Relaxed structures from a DFT study of interstitial H near the interface of HfO2 on Si(001)

They can include metastable forms and reference structures, such as a clean host or a free molecule. Learned potentials proposed many of the starting structures, and made any amorphous part.

A periodic cell (H5Hf39O90Si104, charge -1), relaxed in HSE06:
238
Lattice="10.8885 0 0 0 10.8885 0 -0.3885 -0.5417 31.6355" pbc="T T T"
O 1.361 9.356 0.227
O 1.208 4.111 0.33
Si 7.634 8.361 0.368
Si 0.185 10.479 0.437
Si 5.327 10.661 0.436
Si 2.444 3.057 0.528
Si 7.562 3.119 0.675
Si 5.939 4.903 0.694
Si -0.006 5.146 0.703
Si 2.41 8.212 0.74
Si 1.275 1.308 1.702
Si 9.336 9.455 1.692
Si 6.594 1.305 1.782
Si 4.048 4.072 1.891
Si 6.733 6.754 1.887
Si 3.95 9.471 1.939
Si 9.329 3.993 1.997
Si 1.169 6.714 1.989
Si 8.036 -0.036 3.106
Si 2.577 0.003 3.204
Si 5.279 2.619 3.243
Si 10.785 2.6 3.181
Si 5.33 8.085 3.239
Si 10.649 8.13 3.203
Si 2.651 5.408 3.256
Si 8.096 5.468 3.318
Si 9.392 1.281 4.538
Si 1.258 3.998 4.543
Si 1.177 9.502 4.526
Si 6.707 9.491 4.53
Si 3.928 1.306 4.622
Si 6.662 4.039 4.559
Si 3.951 6.772 4.626
Si 9.415 6.798 4.676
Si 5.327 -0.065 5.914
Si 10.724 -0.059 5.931
Si 8.037 2.666 5.896
Si 10.802 5.381 5.925
Si 2.548 8.142 5.912
Si 2.581 2.677 5.96
Si 5.305 5.382 5.951
Si 8.022 8.157 5.961
Si 1.199 1.312 7.281
Si 6.674 1.311 7.283
Si 3.94 4.035 7.325
Si 9.402 4.03 7.255
Si 1.235 6.754 7.308
Si 6.663 6.771 7.286
Si 3.938 9.479 7.263
Si 9.381 9.49 7.33
Si 2.579 -0.046 8.611
Si 10.741 2.681 8.637
Si 8.045 5.404 8.604
Si 5.28 8.112 8.635
Si 8.015 -0.04 8.679
Si 5.311 2.662 8.659
Si 2.586 5.4 8.687
Si 10.74 8.107 8.662
Si 3.912 1.299 10
Si 9.389 1.337 10.01
Si 1.201 4.025 10.028
Si 6.689 4.064 9.97
Si 9.377 6.734 10.016
Si 3.959 6.761 10.035
Si 1.238 9.485 9.982
Si 6.621 9.471 10.013
Si -0.109 -0.027 11.33
Si 8.042 2.733 11.341
Si 7.964 8.067 11.348
Si 5.245 -0.058 11.375
Si 2.563 2.653 11.382
Si 5.329 5.378 11.368
Si 10.74 5.389 11.398
Si 2.583 8.134 11.359
Si 6.601 1.41 12.615
Si 9.37 9.475 12.574
Si 3.953 4.012 12.708
Si 1.256 6.755 12.714
Si 1.212 1.304 12.784
Si 9.382 4.042 12.79
Si 6.643 6.711 12.796
Si 3.897 9.467 12.784
Si 8.001 0.022 13.797
Si 10.701 8.13 13.948
Si 5.286 2.678 14.117
Si 2.657 5.394 14.073
Si 5.234 8.064 14.13
Si 2.554 -0.052 14.186
Si -0.111 2.705 14.156
Si 8.011 5.355 14.197
Si 6.69 9.577 15.144
Si 9.256 1.295 15.287
Si 9.477 6.756 15.403
Si 1.124 9.4 15.424
Si 3.975 1.29 15.545
Si 1.32 4.081 15.495
Si 6.601 4.012 15.591
Si 3.93 6.698 15.613
Si 8.118 8.331 16.431
Si 1.993 7.591 16.636
Si 10.328 10.578 16.565
Si 5.558 -0.026 16.739
Si 0.34 5.845 16.709
Si 7.693 2.278 16.755
Si 2.912 2.946 16.865
Si 5.141 5.189 17.093
O 9.179 9.469 17.197
O 6.648 1.098 17.29
O 6.978 7.645 17.319
O 4.028 4.001 17.531
H 8.392 2.814 17.947
O 10.582 0.402 18.024
H 2.205 8.015 18.037
O 5.008 9.898 17.958
O 2.317 2.298 18.233
O -0.028 5.399 18.212
O 5.715 5.751 18.516
Hf 5.98 7.989 19.035
Hf 9.217 10.231 19.324
O 7.722 8.962 19.401
Hf 0.997 1.4 19.461
O 1.687 10.306 19.543
O 3.92 7.91 19.584
Hf 3.694 10.018 19.725
O 10.566 2.833 19.777
O 8.073 0.897 19.902
O 4.338 1.082 19.935
O 8.58 6.13 19.863
Hf 10.118 4.85 19.975
O 5.978 3.019 20.077
Hf 3.945 3.186 20.253
O 10.11 8.752 20.319
O 2.492 4.58 20.494
Hf 6.842 4.95 20.492
O 5.507 9.749 20.633
O 8.515 3.77 20.683
O 6.523 7.112 20.738
O 10.488 0.381 20.773
Hf 6.241 0.916 20.805
O 2.091 1.995 21.057
O 4.822 5.07 21.079
Hf 3.351 6.641 21.162
Hf 8.379 7.854 21.187
Hf 9.213 2 21.402
O 0.348 5.292 21.546
Hf 0.863 9.591 21.485
O 1.531 7.659 21.583
O 2.954 10.082 21.639
O 7.668 9.872 21.875
O 7.32 1.923 22.23
O 4.024 2.903 22.26
Hf 1.665 3.834 22.298
O 4.437 7.693 22.343
O 9.148 6.369 22.433
O 6.906 4.923 22.533
O -0.217 2.84 22.551
O 5.222 0.476 22.661
Hf 3.174 0.867 22.776
Hf 5.72 9.138 22.782
O 3.032 5.468 22.943
O 10.226 8.756 22.87
Hf 0.171 6.785 23.015
O 1.102 -0.19 23.239
O 7.43 7.968 23.248
Hf 4.999 4.558 23.254
O 9.263 0.77 23.395
O 2.038 2.293 23.688
Hf 8.642 9.768 23.73
Hf 7.858 6.016 24.044
Hf 0.212 1.513 24.1
Hf 6.773 1.483 24.15
O 0.87 5.07 24.077
O 5.861 3.204 24.429
O 1.638 7.76 24.353
O 6.728 10.361 24.371
O 3.287 -0.208 24.543
O 5.76 6.011 24.521
O 4.989 8.637 24.781
O 9.944 6.677 24.858
Hf 2.614 6.029 24.984
O 3.673 4.304 25.103
O 8.566 4.434 25.247
Hf 1.633 9.594 25.302
O 0.242 2.89 25.547
O 5.19 1.289 25.699
O 8.846 9.633 25.725
O 0.707 0.43 25.792
O 7.999 1.534 25.785
Hf 10.541 4.843 25.803
O 7.67 7.067 25.845
Hf 4.703 10.267 25.995
Hf 5.7 7.279 26.106
Hf 4.439 3.019 26.382
O 3.698 6.855 26.492
O 1.435 5.726 26.582
Hf 9.413 7.795 26.6
O 0.325 8.757 26.735
O 2.988 9.477 26.814
Hf 7.857 3.294 26.915
O 6.012 4.194 26.879
O 6.202 9.192 27.079
O 2.515 2.717 27.302
Hf 8.014 -0.128 27.359
Hf 0.506 1.853 27.369
O 9.836 3.437 27.39
O 9.911 6.026 27.54
O 9.821 0.535 27.884
O 4.423 0.273 28.011
O 7.14 1.703 28.073
O 6.154 6.731 28.115
Hf 2.446 6.744 28.177
O 8.913 8.941 28.229
O 1.43 0.24 28.556
O 4.729 2.958 28.643
O 3.735 5.303 28.693
Hf -0.075 9.751 28.711
O 7.859 4.33 28.764
Hf 5.889 4.877 28.876
Hf 3.092 9.953 28.92
O 1.585 8.484 29.038
O 0.582 3.009 29.095
Hf 2.561 3.632 29.122
Hf 10.179 4.668 29.058
O 4.245 8.292 29.119
O 6.888 -0.472 29.212
O 1.274 5.403 29.193
Hf 6.257 8.469 29.197
Hf 5.649 1.191 29.319
O 7.47 7.374 30.467
O 4.296 -0.238 30.638
O 10.249 10.249 30.558
O 2.771 2.431 30.711
O 5.423 4.85 30.795
H 5.598 2.013 31.047
H 7.853 2.319 31.006
O 9.822 5.098 30.957
H 2.68 7.016 31.211
O 6.027 8.945 31.577

A periodic cell (H9Hf78O180Si208, charge +1), relaxed in HSE06:
475
Lattice="10.8885 10.8885 0 -10.8885 10.8885 0 -0.3885 -0.5417 31.6355" pbc="T T T"
O 6.561 9.63 0.037
O -4.329 9.631 0.064
O 1.419 9.427 0.244
O 1.394 20.282 0.17
O 1.223 4.165 0.314
Si 0.005 10.177 0.285
O 1.22 15.073 0.318
Si -3.257 8.389 0.42
Si 7.684 8.423 0.417
Si 0.201 21.384 0.404
Si -5.42 10.796 0.524
Si 5.476 10.794 0.51
Si 2.425 3.077 0.568
Si 2.473 14.065 0.581
Si -5 4.979 0.734
Si 0.004 5.2 0.656
Si 2.469 8.244 0.739
Si -5.009 15.866 0.743
Si 0.008 16.123 0.666
Si 2.453 19.159 0.71
Si -3.38 14.095 0.8
Si 7.5 14.087 0.79
H 0.435 11.679 0.902
Si 1.256 1.329 1.699
Si 9.38 9.5 1.721
Si -1.578 9.407 1.801
Si 4.018 4.103 1.936
Si -4.179 6.806 1.922
Si 6.731 6.818 1.904
Si 4.008 9.539 1.897
Si -6.909 9.558 1.901
Si -4.275 12.277 1.946
Si 6.614 12.268 1.944
Si 1.411 12.416 1.926
Si -1.542 4.057 1.965
Si 1.186 6.756 1.972
Si -1.54 14.976 1.969
Si 4.04 15.048 1.973
Si 1.182 17.684 1.974
Si -0.125 2.622 3.175
Si -8.308 10.933 3.202
Si -2.814 10.911 3.183
Si 2.615 10.873 3.244
Si 8.082 10.886 3.166
Si -0.217 19.07 3.231
Si 2.633 5.449 3.281
Si -2.811 5.493 3.321
Si -0.198 8.131 3.258
Si 5.329 8.142 3.258
Si -5.576 8.16 3.251
Si -5.634 13.583 3.338
Si -0.145 13.599 3.267
Si 5.254 13.578 3.333
Si -2.812 16.402 3.33
Si 2.624 16.383 3.295
Si 1.232 4.032 4.545
Si 1.194 20.44 4.545
Si -4.229 4.094 4.612
Si 3.947 6.821 4.638
Si -4.18 9.532 4.557
Si 1.183 9.53 4.57
Si 6.709 9.535 4.553
Si -1.481 12.219 4.612
Si 9.405 12.214 4.584
Si -4.227 14.989 4.609
Si 1.251 14.98 4.601
Si -6.939 6.845 4.654
Si -1.481 6.808 4.696
Si -6.986 12.229 4.656
Si 3.91 12.236 4.673
Si -1.473 17.73 4.682
Si -2.853 2.706 5.932
Si -8.341 8.198 5.948
Si 2.556 8.173 5.95
Si -5.566 10.866 5.939
Si 5.328 10.858 5.946
Si -2.861 13.605 5.943
Si -0.148 -0.018 5.96
Si 2.554 2.717 5.981
Si -5.59 5.445 5.981
Si -0.095 5.402 5.952
Si 5.298 5.442 5.983
Si -2.869 8.187 5.977
Si 8.018 8.194 5.979
Si -0.146 10.869 5.977
Si 2.557 13.612 5.997
Si -0.106 16.335 5.975
Si 1.195 1.352 7.315
Si -1.491 4.063 7.289
Si 3.929 4.076 7.333
Si -4.228 6.816 7.316
Si 1.229 6.784 7.325
Si 6.661 6.818 7.313
Si -6.946 9.522 7.294
Si -1.51 9.52 7.345
Si 3.941 9.515 7.293
Si 9.381 9.528 7.34
Si -4.224 12.238 7.309
Si 1.198 12.243 7.326
Si 6.669 12.238 7.308
Si -1.491 14.963 7.292
Si 3.936 14.969 7.341
Si 1.234 17.698 7.339
Si -2.849 5.441 8.629
Si -8.31 10.883 8.638
Si 2.581 10.877 8.64
Si -2.853 16.334 8.633
Si -0.155 2.713 8.669
Si 2.58 5.432 8.706
Si -0.153 8.139 8.68
Si -5.611 8.152 8.664
Si 5.278 8.15 8.666
Si -2.879 10.88 8.695
Si 8.012 10.88 8.695
Si -5.592 13.591 8.675
Si -0.157 13.608 8.671
Si 5.303 13.59 8.677
Si 2.579 16.328 8.708
Si -0.156 19.041 8.688
Si -1.508 1.367 10.029
Si -4.207 4.097 9.986
Si 1.199 4.058 10.046
Si -1.514 6.768 10.033
Si -9.654 9.522 10.002
Si -4.269 9.507 10.033
Si 1.233 9.514 9.997
Si 6.621 9.508 10.032
Si -6.981 12.227 10.02
Si 3.911 12.225 10.019
Si -1.509 12.256 10.028
Si -4.211 14.986 9.984
Si 1.2 14.95 10.047
Si -1.514 17.661 10.035
Si -6.934 6.794 10.053
Si 3.953 6.792 10.051
Si -0.117 0.004 11.347
Si -0.117 10.889 11.342
Si 2.556 2.685 11.401
Si -2.857 2.763 11.355
Si -5.567 5.406 11.385
Si -0.152 5.419 11.413
Si 5.319 5.406 11.385
Si -2.928 8.099 11.364
Si 7.959 8.1 11.366
Si -8.313 8.164 11.375
Si 2.576 8.162 11.375
Si -5.649 10.864 11.389
Si 5.242 10.863 11.39
Si 2.557 13.573 11.399
Si -2.859 13.652 11.353
Si -0.153 16.31 11.414
Si -1.522 9.501 12.584
Si 9.367 9.502 12.586
Si -4.297 12.327 12.625
Si 6.592 12.327 12.626
Si 3.95 4.039 12.721
Si 1.255 6.777 12.726
Si 3.95 14.926 12.72
Si 1.255 17.666 12.726
Si 1.204 1.334 12.795
Si -1.512 4.069 12.796
Si -4.25 6.738 12.805
Si 6.637 6.739 12.805
Si -6.996 9.497 12.791
Si 3.893 9.496 12.791
Si 1.205 12.22 12.791
Si -1.513 14.958 12.794
Si -2.896 10.938 13.799
Si 7.993 10.938 13.802
Si -0.191 8.153 13.95
Si -0.191 19.042 13.951
Si 2.654 5.413 14.091
Si -5.662 8.089 14.135
Si 5.226 8.088 14.137
Si -5.611 13.589 14.128
Si 5.277 13.588 14.128
Si 2.653 16.301 14.089
Si -0.121 2.731 14.167
Si -2.884 5.376 14.202
Si -8.34 10.865 14.191
Si 2.548 10.865 14.189
Si -0.121 13.618 14.163
Si -2.885 16.264 14.202
Si -4.21 9.602 15.139
Si 6.679 9.601 15.141
Si -1.645 1.326 15.29
Si -1.645 12.214 15.287
Si -1.417 6.776 15.397
Si -9.765 9.424 15.418
Si 1.124 9.423 15.416
Si -1.417 17.664 15.397
Si 1.312 4.098 15.506
Si 1.311 14.985 15.505
Si -4.29 4.028 15.59
Si -6.961 6.723 15.62
Si 3.928 6.723 15.623
Si -6.923 12.2 15.55
Si 3.965 12.199 15.55
Si -4.29 14.917 15.592
Si -2.782 8.348 16.417
Si 8.107 8.347 16.419
Si -0.567 10.598 16.54
Si 10.321 10.598 16.543
Si 1.987 7.619 16.636
Si 1.986 18.506 16.635
Si 0.335 5.871 16.7
Si -5.339 10.879 16.736
Si 5.549 10.878 16.737
Si 0.334 16.758 16.699
Si -3.208 13.181 16.765
Si 7.679 13.181 16.766
Si 2.911 2.967 16.879
Si 2.91 13.855 16.879
Si 5.142 5.201 17.091
Si 5.141 16.089 17.087
O -1.717 9.489 17.182
O 9.172 9.488 17.185
O -3.914 7.66 17.315
O 6.977 7.659 17.317
O -4.253 12 17.302
O 6.633 12.001 17.303
O 4.03 4.018 17.553
O 4.029 14.907 17.552
O -5.895 9.904 17.949
O -0.306 0.417 18.006
H -2.515 2.831 17.959
H 2.181 8.049 18.037
O 4.994 9.904 17.951
O -0.305 11.307 18.003
H -2.512 13.718 17.958
H 2.18 18.934 18.036
O -0.032 5.417 18.203
O -0.033 16.305 18.203
O 2.349 2.319 18.27
O 2.353 13.211 18.274
O -5.158 5.754 18.511
O 5.731 5.755 18.516
Hf -4.923 7.996 19.019
Hf 5.969 7.994 19.022
Hf -1.671 10.223 19.283
Hf 9.218 10.222 19.288
Hf 0.986 1.39 19.438
O -3.18 8.973 19.399
O 7.71 8.971 19.403
Hf 0.985 12.276 19.436
O -9.228 10.29 19.523
O 1.662 10.289 19.519
O -6.993 7.885 19.558
O 3.899 7.885 19.562
Hf -7.225 9.992 19.69
Hf 3.665 9.989 19.691
O -0.324 2.83 19.769
O -2.324 6.14 19.835
O -0.323 13.717 19.77
O -2.321 17.029 19.845
Hf -0.79 4.848 19.94
O -2.815 11.769 19.874
O 8.071 11.768 19.873
O -6.575 11.942 19.94
O 4.309 11.941 19.945
Hf -0.788 15.736 19.942
O -4.933 13.891 20.031
O 5.951 13.89 20.024
Hf -6.96 14.051 20.196
Hf 3.921 14.051 20.185
O -0.788 8.738 20.278
O -0.789 19.629 20.289
Hf -4.077 4.948 20.425
Hf -4.072 15.837 20.436
O 2.471 4.554 20.477
O 2.462 15.44 20.473
O -2.401 3.765 20.62
O -5.416 9.716 20.604
O 5.474 9.72 20.608
O -2.396 14.653 20.628
O -4.382 7.117 20.725
O 6.508 7.119 20.731
O -0.411 0.372 20.759
O -0.41 11.257 20.757
Hf -4.655 11.772 20.763
Hf 6.232 11.777 20.762
O 4.801 5.051 21.039
O -8.814 12.857 21.047
O 2.071 12.855 21.046
O 4.795 15.939 21.03
Hf 3.322 6.604 21.118
Hf -2.515 7.835 21.148
Hf 3.316 17.493 21.113
Hf -2.516 18.728 21.159
Hf -1.693 2.004 21.352
Hf 0.836 9.563 21.448
Hf -1.691 12.89 21.355
O 0.325 5.262 21.521
Hf -10.051 9.566 21.453
O 0.322 16.152 21.526
O 1.499 7.633 21.559
O -7.964 10.067 21.616
O 2.921 10.069 21.615
O 1.497 18.522 21.562
O -3.298 9.886 21.879
O 7.597 9.882 21.887
O -3.584 12.813 22.168
O 7.304 12.817 22.166
O -6.862 13.764 22.229
O 4.022 13.765 22.221
Hf 1.642 3.797 22.265
O -6.491 7.657 22.301
O 4.398 7.662 22.309
Hf 1.64 14.685 22.263
O -1.774 6.334 22.399
O -1.772 17.231 22.412
O -0.241 2.808 22.542
O -4.012 4.931 22.473
O -0.238 13.693 22.545
O -4.006 15.826 22.482
O -5.657 11.352 22.63
O 5.235 11.357 22.629
Hf -5.208 9.092 22.729
Hf 5.683 9.095 22.735
Hf -7.701 11.754 22.714
Hf 3.194 11.758 22.704
O -0.737 8.716 22.814
O -0.732 19.611 22.829
O 3.022 5.426 22.917
O 3.017 16.313 22.913
Hf 0.135 6.749 22.975
Hf 0.136 17.641 22.983
O -3.49 7.951 23.231
O 7.398 7.955 23.242
Hf -5.885 15.409 23.209
Hf 4.996 15.406 23.2
O -9.84 10.611 23.257
O 1.045 10.6 23.264
O -1.672 11.64 23.381
O 9.207 11.642 23.39
O 2.017 2.239 23.654
Hf -2.289 9.745 23.687
Hf 8.599 9.743 23.703
O 2.019 13.121 23.654
O 0.847 5.03 24.038
Hf -3.082 5.991 23.993
O 0.844 15.917 24.041
Hf -3.075 16.889 24.01
Hf 0.192 1.462 24.067
Hf 0.194 12.35 24.07
Hf -4.128 12.374 24.073
Hf 6.765 12.374 24.073
O 1.611 7.708 24.326
O 1.612 18.596 24.329
O -4.244 10.351 24.425
O 6.643 10.351 24.427
O -4.908 14.132 24.384
O 5.972 14.128 24.379
O -5.188 5.981 24.493
O 5.712 5.982 24.506
O -7.599 10.626 24.466
O 3.302 10.618 24.453
O -5.935 8.568 24.73
O 4.96 8.565 24.742
O -0.984 6.629 24.812
O -0.977 17.525 24.829
Hf 2.597 5.971 24.922
Hf 2.594 16.857 24.92
O 3.651 4.226 25.076
O 3.645 15.11 25.07
O -2.363 4.402 25.194
Hf -9.251 9.57 25.215
Hf 1.654 9.578 25.189
O -2.361 15.295 25.202
O 0.227 2.838 25.525
O 0.223 13.725 25.526
O -5.78 12.227 25.578
O 5.108 12.223 25.578
Hf -0.399 4.776 25.743
O -2.048 9.588 25.671
O 8.837 9.594 25.692
O -2.918 12.392 25.746
Hf -0.4 15.67 25.749
O -3.273 7.003 25.834
Hf -6.094 10.266 25.844
O -10.168 11.278 25.776
O 0.735 11.277 25.783
O 7.967 12.391 25.753
O -3.258 17.906 25.85
Hf 4.801 10.262 25.851
Hf -5.248 7.237 26.085
Hf 5.656 7.237 26.099
Hf -6.532 13.873 26.404
Hf 4.356 13.872 26.395
O 1.389 5.616 26.515
O -7.259 6.797 26.479
O 3.634 6.799 26.481
Hf -1.52 7.735 26.524
O 1.388 16.504 26.517
Hf -1.49 18.645 26.554
O 0.316 8.696 26.69
O -7.829 9.447 26.727
O 3.055 9.46 26.728
O 0.33 19.593 26.704
Hf -3.112 3.281 26.837
Hf -3.112 14.168 26.838
O -4.972 15.062 26.896
O 5.912 15.06 26.892
O -4.685 9.176 27.023
O 6.206 9.178 27.038
Hf 0.468 1.809 27.342
O 2.488 2.676 27.342
O -1.13 3.369 27.34
Hf -2.89 10.751 27.273
Hf 8.006 10.756 27.291
Hf 0.465 12.704 27.344
O 2.486 13.563 27.339
O -1.128 14.256 27.346
O -1.002 5.972 27.489
O -0.997 16.862 27.502
O -1.07 11.351 27.835
O -1.068 0.47 27.855
O -6.407 11.195 27.921
O 4.483 11.197 27.928
O -3.773 12.587 28.011
O 7.115 12.592 28.018
Hf 2.284 6.594 28.081
O -4.827 6.732 28.122
O 6.061 6.733 28.138
Hf 2.272 17.491 28.081
O -2.019 8.865 28.16
O 8.894 8.88 28.204
O -9.463 11.077 28.529
Hf -0.071 9.663 28.561
O 1.414 11.068 28.551
O -3.082 4.332 28.722
O 3.646 5.26 28.697
Hf -7.794 9.883 28.686
Hf 3.102 9.887 28.694
O -3.077 15.216 28.726
O 3.642 16.155 28.689
Hf -0.088 20.59 28.681
O -6.172 13.822 28.758
O 4.71 13.826 28.758
Hf -5.064 4.873 28.875
O -9.245 8.409 28.943
O 1.648 8.403 28.933
Hf -5.061 15.759 28.882
Hf -0.829 4.6 29.008
Hf -0.834 15.489 29.014
O 0.504 2.945 29.081
O -3.933 10.44 29.138
O 6.952 10.444 29.149
O 0.508 13.83 29.088
Hf 2.478 3.583 29.166
O 1.171 5.322 29.171
Hf -4.492 8.486 29.156
Hf 6.39 8.488 29.178
Hf 2.483 14.48 29.156
O 1.173 16.207 29.172
O -6.444 8.583 29.349
Hf -5.258 12.033 29.256
Hf 5.633 12.039 29.26
O 4.431 8.573 29.355
O -0.776 9.98 30.439
O -3.402 7.396 30.527
O 7.502 7.403 30.524
O 10.236 10.221 30.522
O -5.494 4.835 30.809
O -6.257 11.037 30.791
O 4.609 11.028 30.781
O -8.13 13.309 30.758
O 2.774 13.335 30.773
O -5.485 15.717 30.813
O -1.098 5.095 30.917
O -1.1 15.989 30.921
H -3.533 13.188 30.975
H 7.328 13.182 30.96
H 2.691 7.051 31.187
H 2.711 17.927 31.197
